gas-phase reaction Co(dmamp)2 → Co(dmamp) + dmamp, dmamp: 1-dimethylamino-2-methyl-2-propoxo | r2SCAN-D4//PBE0-D3(BJ) (remark: not checked against measurements) | bond dissociation enthalpy (BDE) at 298 K: 464.7 kJ/mol
monoclinic arsenic(III) selenide, aluminum interstitial | r2SCAN+rVV10 | minimum Al–Se interatomic distance in charge state +3: 2.52 angstrom | minimum Al–Se interatomic distance in charge state +1: 2.35 angstrom
amorphous phase of In-Ga-Zn-O with 3:1:2 cation stoichiometry, In atom (with a share of the trapped electrons; neighbours O at 2.11, 2.13 and 2.25 Å; nearest metal Zn at 2.76 Å; 2.4 Å from the defect) at interstitial H (charge -1; as a hydroxyl; nearest metals Zn at 2.2 Å, In at 2.4 Å, In at 2.6 Å, In at 2.7 Å and Ga at 3.0 Å) | r2SCAN meta-GGA (remark: not checked against measurements; a learned potential made the glass; metals trap two of the electrons, and in HSE06 such forms are almost never as stable as charge +1; without the cell's charged background, about 0.2 eV higher per unit of positive charge; with the core hole its sign may differ) | initial-state In 1s core-level binding energy shift relative to the In average in the defect-free film: -0.09 eV | ΔE_B(In 1s, initial state) with respect to the same site in the defect-free cell: -0.05 eV
the second intermediate in the aqueous cleavage of the Si-N bond of Si(OH)3-NH2 (a cluster model of silicon nitride) by NH2OH (by its O), 3 further explicit waters, etchant at 1 mol/L, associative path; at this point: adduct | ωB97M-V/SMD//B3LYP-D4 | Wiberg bond order (WBO) of the silicon–nitrogen bond to the leaving group: 0.41 | IAO partial charge of the central Si: 1.85 e | leaving-nitrogen IAO charge: -0.76 e
C dangling bond back-bonded to three Si atoms near the interface of SiO2 on the polar (0001) and (000-1) faces of 4H-SiC, 0.8 Å into the 4H-SiC from interface 2, the C face, (000-1), of 4H-SiC against SiO2, total charge 0, reaction: C-H + H2O → C-OH + H2 | HISS (remark: one path at one site in one model; an end point may not be fully relaxed; the reactants have a lower arrangement; not checked against measurements) | energy barrier from the initial state to the transition state: 6.51 eV | total-energy change from initial to final state: 2.43 eV
perovskite-type LaScO3, (001) film at +2% biaxial strain, space group P21/m, pseudocubic axes a ≤ b | DFT-LDA (remark: the same calculation in PBEsol on the r2SCAN+rVV10 structure missed its lab check) | electronic dielectric constant along a: 5.14 | high-frequency dielectric constant along b: 4.97 | optical-frequency dielectric constant for E ∥ c: 5.14
Rb + Ir system (two neutral atoms in free space), lowest electronic state found, classical scattering by the repulsive part of the potential, by centre-of-mass energy | scalar-relativistic ωB97M-V (remark: not checked against measurements) | σ_m at 100 eV: 4.93 Å² | σ_m at 300 eV: 3.26 Å² | σ_m at 1000 eV: 1.89 Å² | σ_m at 3000 eV: 1.04 Å²
GaHI⁻ formation by gas-phase elimination of atomic H from GaH2I⁻ | ωB97M-V//ωB97X-D3(BJ) (remark: not checked against measurements) | reaction energy for dissociation at 0 K: 1.96 eV
beta-Si3N4 (space group P63/m), interstitial O next to interstitial O, charge -1, spin 1/2, about C1 symmetry, nucleus: Si with 4 N at 1.72 to 1.74 Å, 2.61 Å from the atom with the most spin | HSE06 hybrid DFT (remark: the isotropic part lacks core polarization) | ²⁹Si principal hyperfine coupling constant (smallest in magnitude): -49.1 MHz | median-magnitude eigenvalue of A(²⁹Si): -50.1 MHz | ²⁹Si principal hyperfine coupling constant of largest magnitude: -64.7 MHz
acidic hydrolysis of Si(NH2)2(OH)-OSiH3 (a SiON cluster model) at the Si-O bond by H3O⁺ in aqueous solution, 3 further explicit waters, etchant at 1 mol/L, associative path | B3LYP-D4/C-PCM (remark: this method missed its lab check; probably overstates the barrier, as another protonated group would leave first) | Gibbs free energy increase at 25 °C between the two points that define the ωB97M-V barrier: 65.9 kJ/mol
gas-phase oxidative addition IrCp + H2 → IrH2Cp | ωB97X-D3(BJ) | ΔS‡ for the triplet channel referenced to the isolated reactants (T = 298 K, p = 1 bar): -73.5 J/(mol K) | zero-point energy contribution to the activation enthalpy relative to the separated reactants on the triplet pathway: 3.5 kJ/mol
loss of one F atom from adsorbed SiF2CH3 to the Ru(0001) surface, leaving SiFCH3* and F* | harmonic transition-state theory on RPBE//rev-vdW-DF2 | 200 °C forward rate constant, log10(k/s⁻¹): 2.2 | 300 °C forward rate constant, log10(k/s⁻¹): 4.1 | 400 °C forward rate constant, log10(k/s⁻¹): 5.5 | log10(k_rev/s⁻¹) at 300 °C, per site at unit coverages: 9.8
bare Cu(111), reaction MoO2Br2 → MoO2Br* + Br*, 0.88 nm² cell | r2SCAN+rVV10 (remark: a structure isn't fully relaxed; an unconfirmed saddle) | partial charge of the reacting Mo atom at the transition state from Bader analysis: 1.86 e | partial charge of the reacting Br atom at the transition state from Bader analysis: -0.48 e
perovskite-type SrZrO3, (111) film at -2% biaxial strain, space group P21/c, pseudocubic axes a ≤ b ≤ c | r2SCAN+rVV10 (remark: not checked against measurements; from finite fields, so perhaps 2-3% low) | electronic dielectric constant along a: 4.23 | high-frequency dielectric constant along b: 4.27 | optical-frequency dielectric constant for E ∥ c: 4.27
Mo(NMe2)4 adsorbed on dried amorphous SiO2, with strained, exposed Si and 1.4 free OH per nm², coverage 0.69 per nm², intact | r2SCAN+rVV10 (remark: this method missed its lab check; the program warned about an electronic state; not fully relaxed; one small patch, and a learned potential made the glass; the surface is metastable, as it has a lower form; at best metastable, as a reacted form is lower in r2SCAN+rVV10) | adsorption energy E_ads (negative = exothermic): -2.34 eV
vacuum-separated Hf0.5Zr0.5O2 (101) slab containing 8 cation planes and constructed from the non-centrosymmetric orthorhombic structure (space group Pca2_1), polar axis c, Hf and Zr in alternate planes, in-plane lattice relaxed, with areas as cut, bare, faces named by its polarization as cut | r2SCAN+rVV10 (remark: not checked against measurements; the film left that phase as it relaxed, and what it became depends on the search) | eff. coordination no., cation layer 7 from the positive-polarization side: 6.9 | eff. coordination no., cation layer 8 from the positive-polarization side: 5.1
bixbyite In2O3 (space group Ia-3), interstitial Cu | r2SCAN with HSE06 band edges (remark: a lower state may be missing) | lowest stable defect charge state: 0.00 e
amorphous In-Ga-Zn oxide (In:Ga:Zn = 1:3:6), Ga atom (bonded to 5 O; to 4 O without the defect; 2.81 Å from the defect) at interstitial H (charge -1; as a hydroxyl; nearest metals Zn at 2.4 Å, Zn at 2.5 Å, Ga at 2.8 Å, Ga at 2.9 Å and Zn at 2.9 Å) | r2SCAN meta-GGA (remark: not checked against measurements; a learned potential made the glass; it may ionize in a larger cell; metals trap two of the electrons, and in HSE06 such forms are almost never as stable as charge +1; without the cell's charged background, about 0.2 eV higher per unit of positive charge; with the core hole its sign may differ) | initial-state Ga 1s core-level binding energy shift relative to the Ga average in the defect-free film: -0.11 eV | ΔE_B(Ga 1s, initial state) with respect to the same site in the defect-free cell: -0.08 eV
amorphous InGaZnO4, Zn atom (bonded to 4 O; 2.90 Å from the defect) at interstitial H (charge +1; as a hydroxyl; nearest metals Zn at 2.4 Å, In at 2.7 Å, In at 2.9 Å, Zn at 2.9 Å and In at 2.9 Å) | r2SCAN meta-GGA (remark: not checked against measurements; a learned potential made the glass; includes a lasting rearrangement of the glass; without the cell's charged background, about 0.2 eV higher per unit of positive charge; with the core hole its sign may differ) | initial-state Zn 1s core-level binding energy shift relative to the Zn average in the defect-free film: -0.33 eV | ΔE_B(Zn 1s, initial state) with respect to the same site in the defect-free cell: -0.20 eV
tetragonal (P42/nmc) Hf0.5Zr0.5O2 with Sr on 6.25% of the cation sites and compensating vacancies on 3.12% of the O sites, clamped to the polar phase's (111) plane at +2% biaxial strain, in its own lowest orientation, one quasi-random Hf15Zr15Sr2O62 cell | DFT-LDA (remark: the same calculation in r2SCAN+rVV10 missed its lab check; the tetragonal cell is distorted, and is tetragonal only on average) | mean static relative permittivity at constant strain: 29.3 | static permittivity normal to the film at fixed strain, with its fourfold axis at about 55° to the film's normal: 24.0 | minimum principal value of the static relative permittivity tensor at fixed strain: 22.4 | intermediate principal static κ at fixed strain: 25.8 | largest principal static relative permittivity ε^S: 39.7
Mo(110) at a terrace loading of 3.6 I/nm², etch step *MoI + *I → MoI2(g) (the Mo is an adatom, and takes I from the terrace), 1.12 nm² cell | r2SCAN+rVV10 (remark: other bonds change too) | zero-point-energy contribution to the activation barrier: -0.01 eV
wurtzite AlN co-doped with 12.5% Mg and 12.5% Hf on the cation sublattice, with the dopants restricted to every other basal plane, stress-free, Al36Mg6Hf6N48 cell | r2SCAN+rVV10 (remark: this method missed its lab check) | ε∞ (E ⊥ c): 4.67 | extraordinary component of the high-frequency dielectric tensor, E ∥ c: 4.84
beta-gallia, iron substitutional on gallium, on the Ga site with 6 O neighbours at a mean 2.00 Å, net spin 4 μB at charge +1 and 5 μB at charge 0 | DD-r2SCAN (remark: the spin is unsure; such values missed their lab check) | emission linewidth at 0 K for electron capture by the +1 charge state: 0.60 eV
gallium monoarsenide (space group F-43m, #216), Fe_Ga at the (111) CTB, a rotation twin, charge 0 | r2SCAN (VASP) | local magnetic moment on Fe in the site adjacent to the fault plane: 3.57 Bohr magnetons | magnetic moment of Fe far from the fault: 3.57 Bohr magnetons
(La, Na) co-doped SrTiO3 perovskite (1 La and 1 Na on Sr sites per 8 f.u.), lowest arrangement found, stress-free, space group P-4m2, pseudocubic axes a ≤ b ≤ c, single domain at 0 K and fixed strain | DFT-LDA (remark: the same calculation in r2SCAN+rVV10 missed its lab check; functionals disagree over twofold along one direction; functionals disagree on whether it's polar; omits the quantum motion that keeps real SrTiO3 non-polar) | smallest principal static dielectric constant ε_s,min: 283 | middle principal value of the diagonalised static permittivity tensor: 550 | static dielectric constant κ along the highest-permittivity principal axis: 550
a 4-layer stack of BN in Ab Ba Ac Ca stacking, sites lettered from the bottom, anions in capitals | optB86b-vdW (remark: not checked against measurements) | Δz between the facing atomic planes of layers 1 and 2 (bottom layer = 1): 3.271 angstrom | Δz between the facing atomic planes of layers 2 and 3 (bottom layer = 1): 3.248 angstrom | Δz between the facing atomic planes of layers 3 and 4 (bottom layer = 1): 3.275 angstrom
bare TiN(100) slab, inhibitor layer of butanal (bound by butanal → C4H7O* + ½ H2), 1.78 nm² cell, 0.6 molecules per nm² | r2SCAN+rVV10 | A_vdW/A_surface, with A_vdW the area covered by the molecules' van der Waals spheres: 0.15 | largest pinhole diameter: 11.8 angstrom | mean h_top of the molecules, measured from the surface: 5.2 angstrom
adsorbate-free Co(0001), O atom (bonded to 3 Co of the surface; one of 3 alike) of reacted O3 (split into 3 × O (on Co)), coverage 1.19 per nm² | RPBE ΔSCF on r2SCAN+rVV10 geometries (remark: other products may be lower) | O 1s binding energy (referenced to the Fermi level, calibrated to one measured line): 529.50 eV
the reaction TiBr4* → TiBr3* + Br* on Al-terminated γ-TiAl(110) | rev-vdW-DF2 | Ti-Br bond length in the transition state (breaking bond): 4.35 angstrom | abs(ν_imag) at the TS, rigid slab: 23 cm⁻¹ | total net Bader charge of the adsorbed species in the TS geometry: -1.65 e | zero-point energy correction to the forward activation energy: -0.01 eV
gaseous triisobutylaluminium (Al(iBu)3), C atom (bonded to 3 H and C; one of 6 alike), isolated molecule | HSE06 ΔSCF on r2SCAN+rVV10 geometries (remark: its lab check passed, but lacked some of these elements) | C 1s BE (vs. E_vac, one-point calibration to experiment): 290.13 eV | shift in C 1s core ionisation energy relative to carbon attached to 4 H in CH4 gas: -0.71 eV
HF2⁻ attack on a Ti(OH)2F-OTi(OH)3 cluster representing TiO2 with Ti–O bond rupture in aqueous medium, 3 further explicit waters, etchant at 1 mol/L, a path on which the metal first binds the new group | PBE0-D3(BJ)/SMD//B3LYP-D4 (remark: this method missed its lab check; the change with temperature is unreliable; the metal has fewer neighbors than in many solids, so may react far more easily than its film; the metal may hold too few waters; ωB97M-V's barriers on metals are below measured ones; forms with a further bridge, which can be much lower, were left out) | log₁₀(k_TST/s⁻¹) per bond (80 °C, [etchant] = 1 M): 4.6
[Hg(H2O)6]²⁺ + NH2OH ⇌ [Hg(NH2OH)(H2O)5]²⁺ + H2O in water, ligand, in any protonation state: hydroxylamine | DLPNO-CCSD(T)/CBS//B3LYP-D4 plus ωB97M-V/SMD solvation with no outer waters (remark: the same calculation in ωB97M-V/SMD missed its lab check; the method's mean absolute error on like measurements is 9.5 log units) | log₁₀ K_bind (25 °C): 6.6